Calculated properties

## Cd-Pt-Au compound Cd$_3$Pt$_2$Au (P4/mmm)
HSE06 results
N(E) within ~0.4 eV of E$_F$: 0.225 states/eV per atom
highest Γ-point phonon frequency of the simulation cell: 170.8 cm⁻¹

## AgO2 (Immm)
optB88-vdW results
N(E) within ~0.2 eV of E$_F$: 1.057 states/eV per atom

## ZrPtGe (F-43m)
PET-OMat-S (machine-learned potential) results
aggregate compressional wave velocity V$_P$: 4.663 km s⁻¹
polycrystalline transverse sound velocity: 2.381 km s⁻¹
θ$_D$ from elastic constants: 293.1 K

## TaFeCSe$_2$ (P3m1)
BEEF-vdW results
remark: without LO-TO splitting
maximum zone-center phonon frequency (no LO-TO splitting): 610 cm⁻¹

## hafnium tantalum niobium nitride HfTa$_2$Nb$_3$N$_6$ (P$\bar{6}$m2)
r2SCAN+SOC results
calculated band gap: 0.00 eV

## Mn-Fe compound MnFe$_5$ (F$\bar{4}$3m), at 5 GPa
r2SCAN results
lowest zone-centre optic mode frequency (negative when imaginary): 185.9 cm⁻¹

## chalcopyrite MgSiN$_2$
LDA results
atomic volume: 10.4 Å^3/atom

## Al$_4$N$_3$P (P$\bar{4}$3m), +2.25% biaxial strain in the (001) plane
r2SCAN results
strain energy: 9.016 meV atom⁻¹
average in-plane normal stress (+ tensile, − compressive): 5.052 GPa

## A15 IrNb$_3$
LDA results
ΔH$_f$: -0.42 eV atom⁻¹

## potassium platinum selenide KPt$_2$Se$_3$ (R$\bar{3}$m), on the lattice of RbPt2Se3
PBEsol results
remark: doubtful
static k value: 13.6

## Pt-Ag compound PtAg$_5$ (Cmmm)
r2SCAN+SOC results
ΔH$_f$: 0.00 eV atom⁻¹

## Hf-Cd compound Hf$_5$Cd (P4/mmm)
r2SCAN results
atomic volume: 22.0 Å^3/atom

## strontium lead tin oxide SrPbSn$_2$O$_6$ (R3)
PBEsol results
static k value: 15.0

## cadmium mercury selenide Cd$_3$Hg$_2$Se$_5$ (R3m), +1% biaxial strain in the (10-10) plane, other dimensions held
CAM-B3LYP+SOC results
calculated direct band gap: 2.683 eV

## AuSn2 (R-3m), +0.75% shear strain between [11-20] and [0001]
rSCAN results
N(E) within ~0.2 eV of E$_F$: 0.480 states/eV per atom
mean Fermi velocity ⟨v$_F$⟩: 9.854 10⁵ m/s

## Ag$_2$MgSiSe$_4$ (Pmn2$_1$)
PBEsol results
incompressibility: 51 GPa